Simulation summary

V5Si (Cmmm) by r2SCAN -> unscreened plasma energy of the conduction electrons 3.73 eV, smallest eigenvalue of the unscreened plasma frequency tensor 3.51 eV, lowest plasmon energy ħω_pl 20.59 eV, absorptance averaged over the solar spectrum in the opaque limit 40 %, luminous transmittance of a 10 nm thick film 19 %, hyperbolic bandwidth 0.00 eV